r²SCAN+rVV10 gives a film of YSe (100) on Bi₂O₂Te (112) (remark: this method failed a lab check: work of separation) a separation work of 1.35 J/m2.
r²SCAN+rVV10 gives a film of Au (111) on Lu₂WO₆ (001), coincidence cell 4 (remark: this method failed a lab check: work of separation) a separation work of 0.917 J/m2.
r²SCAN+rVV10 predicts that a film of Lu (101̄0) on WC (101̄0) has a separation work of 4.28 J/m2, a shortest nearest-neighbor distance across the interface of 2.36 angstrom and a Φ(Lu) − Φ(WC) of -1.82 eV.
r²SCAN+rVV10 gives a film of Ti₂AlN (0001) on Pd₄Se (100) a separation work of 5.44 J/m2, a shortest nearest-neighbor distance across the interface of 2.58 angstrom and a Φ(Ti₂AlN) − Φ(Pd₄Se) of 0.0249 eV.
r²SCAN+rVV10 predicts that a film of Co₂MnSi (110) on NaCl (110) (remark: this method failed a lab check: work of separation) has a separation work of 0.654 J/m2.
r²SCAN+rVV10 gives a film of Bi₂Se₃ (0001) on GaAs (110), coincidence cell 3 a separation work of 0.219 J/m2, a shortest nearest-neighbor distance across the interface of 3.32 angstrom and an interfacial dipole of 0.113 eV.
r²SCAN+rVV10 gives a film of YSi (001) on AlInP₂ (112) [zincblende (110)] (remark: this method failed a lab check: work of separation) a separation work of 1.24 J/m2.
r²SCAN+rVV10 predicts that a film of SiSe₂ (010) on RbMnF₃ (100) has a separation work of 0.326 J/m2, a shortest nearest-neighbor distance across the interface of 2.83 angstrom and an interfacial dipole of -0.671 eV.
r²SCAN+rVV10 predicts that P63/mmc Zr(0001) on P-3m1 TiTe2(0001) has a separation work of 1.90 J/m2, a shortest nearest-neighbor distance across the interface of 2.85 angstrom and a Φ(Zr) − Φ(TiTe₂) of -0.651 eV.
r²SCAN+rVV10 predicts that F-43m ZnTe(111)B on R-3m Sb2Te3(0001) has a separation work of 0.374 J/m2, a shortest nearest-neighbor distance across the interface of 2.70 angstrom and an interfacial dipole of 1.36 eV.
r²SCAN+rVV10 gives R-3m Bi3Se4(0001) on Fm-3m Rh(100), fit 3 a separation work of 2.63 J/m2, a shortest nearest-neighbor distance across the interface of 2.34 angstrom and a Φ(Bi₃Se₄) − Φ(Rh) of -0.562 eV.
r²SCAN+rVV10 predicts that a film of CaGeN₂ (001) on TlCl (100) has a separation work of 0.622 J/m2, a shortest nearest-neighbor distance across the interface of 2.34 angstrom and an interfacial dipole of 0.714 eV.
r²SCAN+rVV10 gives C2/c LiTa3O8(010) on Ia-3 Sc2O3(100) a separation work of 1.80 J/m2, a shortest nearest-neighbor distance across the interface of 1.85 angstrom and an interfacial dipole of 0.861 eV.
r²SCAN+rVV10 predicts that a film of Ir₃Si₄ (100) on RuAl (100), coincidence cell 2 has a separation work of 5.84 J/m2, a shortest nearest-neighbor distance across the interface of 2.29 angstrom and a Φ(Ir₃Si₄) − Φ(RuAl) of -0.144 eV.
r²SCAN+rVV10 predicts that a film of ZrSi₂ (010) on CaZrO₃ (010) (remark: this method failed a lab check: work of separation) has a separation work of 1.77 J/m2.
r²SCAN+rVV10 predicts that a film of YScO₃ (100) on SrTiO₃ (110) has a separation work of 2.82 J/m2, a shortest nearest-neighbor distance across the interface of 1.98 angstrom and an interfacial dipole of -0.283 eV.